Computed values

- SnTi$_{2}$O$_{6}$ (space group Pca2$_{1}$, orthorhombic): r²SCAN+rVV10 formation energy -2.89 eV per atom
- OsFeMn$_{2}$O$_{6}$(10-17) slab (space group R3, rhombohedral): r²SCAN+U surface energy 1.15 J/m²
- MnTiH (space group Pmma, orthorhombic), double counting: fixed, bands: r2scan, kelvin: 600: r²SCAN+DMFT at 600 K with a fixed double counting magnetic ions' share of the states at the poorer edge of the gap by DMFT, taken as 0 if there is no gap or a wide band sets it 0.00 %
- CrHo$_{3}$O$_{6}$ (space group R-3, rhombohedral): r²SCAN+U gain of a spin spiral over the lowest collinear order 0.0 meV per magnetic atom, angle from collinear of the spiral's nearest spins that turn 0.00 °, twist of the spin spiral 0 ° per nm
- Ti$_{2}$MgSe$_{4}$ (space group Fd-3m, cubic): r²SCAN formation energy -1.34 eV per atom
- Co$_{5}$Mn$_{2}$Ca (space group P-3m1, trigonal): r²SCAN (remark: the magnetic order is undecided) largest atomic moment 3.55 μB, magnetisation 0.00 T, size of the spin polarisation at Fermi level 0.00 %, lead of parallel spins over the best other order -2 meV per magnetic atom
- LaRb$_{2}$F$_{5}$ (space group Pnma, orthorhombic): PBE0 net magnetic moment 0.00 μB per atom
- pyrochlore V$_{2}$Lu$_{2}$O$_{7}$ (space group Fd-3m, cubic): r²SCAN volume 11.0 Å³ per atom
- RuCaBa$_{2}$Sb$_{3}$ (space group P2$_{1}$/m, monoclinic), compare: mixture: GGA-PBEsol volume in PBEsol 32.91 Å³ per atom, formation energy in PBEsol -0.772 eV per atom
- InMg$_{2}$AgS$_{4}$ (space group Cm, monoclinic): HSE computed band gap 1.70 eV
- B$_{6}$C$_{2}$F$_{12}$ (space group R-3, rhombohedral): rev-vdW-DF2 computed band gap 6.56 eV
- Cu$_{4}$Si$_{3}$ (space group R-3m, rhombohedral): r²SCAN volume 14.0 Å³ per atom
- Ba3Ca2O5 (space group R-3m): r²SCAN density 5.25 g/cm³, energy above competing phases 96 meV/atom, cohesive energy 5.30 eV/atom
- Co$_{2}$YLaC$_{2}$ (space group P-4m2, tetragonal): r²SCAN density 6.24 g/cm³, energy above competing phases 12 meV/atom, cohesive energy 5.74 eV/atom, states at Fermi level 0.46 per eV per atom
- Cr2TeSe (space group P-6m2): r²SCAN volume 21.5 Å³ per atom
- Pd$_{3}$Ni$_{2}$ (space group C2/m, monoclinic): PBEsol+DMFT at 600 K with a fixed double counting magnetic ions' share of the states at the poorer edge of the gap by DMFT, taken as 0 if there is no gap or a wide band sets it 0.00 %
- VFeLa$_{2}$O$_{6}$ (space group P2$_{1}$/c, monoclinic): r²SCAN+U shear modulus 82 GPa, Young's modulus 213 GPa
- CoAlB (space group Pmmm): r²SCAN volume 9.6 Å³ per atom
- Ca$_{7}$B$_{2}$ (space group Pmc2$_{1}$, orthorhombic): r²SCAN density 1.67 g/cm³, energy above competing phases 35 meV/atom, cohesive energy 3.09 eV/atom, states at Fermi level 0.45 per eV per atom
- AlRh$_{2}$Li (space group Fm-3m, cubic): r²SCAN bulk modulus 165 GPa
- Mn$_{2}$Li$_{6}$O$_{5}$F$_{3}$ (space group C2/m, monoclinic): r²SCAN+U (remark: the magnetic order is undecided) largest atomic moment 3.32 μB, magnetisation 0.09 T, lead of parallel spins over the best other order -19 meV per magnetic atom
- FeCuKO$_{2}$F$_{2}$ (space group P4/nmm, tetragonal), double counting: following, kelvin: 600: PBEsol+DMFT at 600 K, paramagnetic paramagnet's gap by DMFT 2.0 eV, paramagnet's largest lasting local moment along one axis by DMFT 4.78 μB, largest instantaneous local moment along one axis by DMFT 4.80 μB
- NiCoSe4 (space group P21/c), double counting: fixed, bands: r2scan, kelvin: 600: r²SCAN+DMFT at 600 K with a fixed double counting magnetic ions' share of the states at the poorer edge of the gap by DMFT, taken as 0 if there is no gap or a wide band sets it 0.00 %
- OsAlO$_{4}$ (space group P2$_{1}$/c, monoclinic): r²SCAN formation energy -2.02 eV per atom